First-principles data

Br2 Cs1 Rb1 in #123, superlattice, 4/4 stacking by r²SCAN => density 4.152 g/cm³, mean distance to the nearest neighbour 3.655 Å, lattice constant a 4.224 Å, lattice constant c 33.91 Å, mean distance from Cs to its 8 nearest neighbours 3.706 Å, mean distance from Rb to its 8 nearest neighbours 3.619 Å
Ba4 Bi1 Sb1 in #107, superlattice, 1/1 stacking by r²SCAN => density 5.479 g/cm³, mean distance to the nearest neighbour 3.593 Å, lattice constant a 5.279 Å, lattice constant c 19.14 Å, mean distance from Bi to its 9 nearest neighbours 3.749 Å, mean distance from Sb to its 9 nearest neighbours 3.723 Å
I1 P1 Ti2 in #187 by revTPSS => formation energy -0.70 eV per atom
SnTiSe4 in I-4 by GGA-PBE => mean electron effective mass 0.64 electron masses
Ag2YInTe4 in I-4, 1 + 1 superlattice by SCAN => calculated band gap 1.36 eV
Ga1 In1 S1 Te1, free-standing 2D crystal, bilayer, 180° twist, S on top of Ga by r2SCAN+D3(BJ)-ATM => binding energy of the two layers 0.209 J/m²
rock-salt HfN by PET-OMat-S (machine-learned potential) => formation energy -1.81 eV per atom [measured: formation enthalpy = -88.24 kcal/mol (cubic)]
Ga1 In1 S1 Se1, free-standing 2D crystal, bilayer, 180° twist, Se on top of Ga by PBE+D3(BJ) => lattice constant a 3.804 Å, mean distance to the nearest neighbour 2.513 Å, height between the outermost atoms 13.15 Å, spacing of the two layers' centres 8.103 Å
In1 P1 S1 Zn1 in #160 by GGA-PBEsol => mean electron effective mass 0.11 electron masses
C, free-standing 2D crystal, bilayer, parallel stacking, C over C by WC => work function 4.57 eV
Mo1 S2 Se2 W1 in #156, superlattice, 2/2 stacking by DFT-LDA => formation energy -0.86 eV per atom
MgZnCd2O4 in P-4m2, 1 + 1 superlattice by HSE => calculated band gap 1.91 eV